DFT results

compound	symmetry	functional	result
ZrFe₂Si₂	Pbcm, orthorhombic	r²SCAN	E_surf for the lowest-energy termination of the most easily formed face 1.81 J m⁻²
Ti₅Sn₃O	P6₃/mcm, hexagonal	r²SCAN	E_surf for the lowest-energy termination of the most easily formed face 0.83 J m⁻²; work function Φ for the most stable facet and termination 4.19 eV
testibiopalladite (PdSbTe)	-	r2SCAN+rVV10	E_surf for the lowest-energy termination of the most easily formed face 0.57 J m⁻²; work function Φ for the most stable facet and termination 4.69 eV
Sc₂PCl₂	P3̄m1, trigonal	r²SCAN	E_surf for the lowest-energy termination of the most easily formed face 0.02 J m⁻²; work function Φ for the most stable facet and termination 4.27 eV
BaRhSb2	Cmcm	r²SCAN	E_surf for the lowest-energy termination of the most easily formed face 0.52 J m⁻²; work function Φ for the most stable facet and termination 4.54 eV
Sc₆Rh₇Ga₁₆	Fm3̄m, cubic	r²SCAN	E_surf for the lowest-energy termination of the most easily formed face 1.18 J m⁻²; work function Φ for the most stable facet and termination 4.19 eV
BaLa2Ru	Pmmn	r²SCAN	E_surf for the lowest-energy termination of the most easily formed face 0.33 J m⁻²; work function Φ for the most stable facet and termination 2.38 eV
Zr₅N₂	C2/c, monoclinic	r²SCAN	E_surf for the lowest-energy termination of the most easily formed face 1.76 J m⁻²; work function Φ for the most stable facet and termination 3.65 eV
Ta₅VC₆	C2/m, monoclinic	r2SCAN+rVV10	E_surf for the lowest-energy termination of the most easily formed face 2.03 J m⁻²; work function Φ for the most stable facet and termination 3.72 eV
ScFeGe	P6̄2m, hexagonal	r²SCAN	E_surf for the lowest-energy termination of the most easily formed face 1.52 J m⁻²; work function Φ for the most stable facet and termination 3.37 eV
AlTi₄N₃	P6₃/mmc, hexagonal	r²SCAN	E_surf for the lowest-energy termination of the most easily formed face 1.91 J m⁻²; work function Φ for the most stable facet and termination 3.49 eV
SbTe	P3̄m1, trigonal	r2SCAN+rVV10	E_surf for the lowest-energy termination of the most easily formed face 0.14 J m⁻²
Y3Cu2Ga	Cmcm	r²SCAN	E_surf for the lowest-energy termination of the most easily formed face 0.91 J m⁻²; work function Φ for the most stable facet and termination 3.09 eV
Sc2Ni3Si	P63/mmc	r²SCAN	E_surf for the lowest-energy termination of the most easily formed face 1.87 J m⁻²; work function Φ for the most stable facet and termination 3.15 eV
LaPdCuGa₂	P4/nmm, tetragonal	r²SCAN	E_surf for the lowest-energy termination of the most easily formed face 0.99 J m⁻²
La₄ScTe₅	R3̄m, rhombohedral	r²SCAN	E_surf for the lowest-energy termination of the most easily formed face 0.43 J m⁻²
Fe₂Co₃Ge	P3̄m1, trigonal	r²SCAN	E_surf for the lowest-energy termination of the most easily formed face 1.54 J m⁻²; work function Φ for the most stable facet and termination 4.56 eV
LaFeRhSi₂	P4/nmm, tetragonal	r²SCAN	E_surf for the lowest-energy termination of the most easily formed face 0.95 J m⁻²
Zr₂CN	R3̄m, rhombohedral	r²SCAN	E_surf for the lowest-energy termination of the most easily formed face 1.63 J m⁻²; work function Φ for the most stable facet and termination 2.75 eV
Sc₃As₂Te	I4/mmm, tetragonal	r²SCAN	E_surf for the lowest-energy termination of the most easily formed face 0.30 J m⁻²; work function Φ for the most stable facet and termination 3.36 eV
Zr₂SbP	P6₃/mmc, hexagonal	r²SCAN	E_surf for the lowest-energy termination of the most easily formed face 1.24 J m⁻²; work function Φ for the most stable facet and termination 4.20 eV
Sc₃CP	Cmcm, orthorhombic	r²SCAN	E_surf for the lowest-energy termination of the most easily formed face 1.29 J m⁻²
Sc3Sb2Te	I4/mmm	r²SCAN	E_surf for the lowest-energy termination of the most easily formed face 0.45 J m⁻²; work function Φ for the most stable facet and termination 3.20 eV
La₃Pt₂Cu	Cmcm, orthorhombic	r2SCAN+rVV10	E_surf for the lowest-energy termination of the most easily formed face 0.90 J m⁻²; work function Φ for the most stable facet and termination 2.67 eV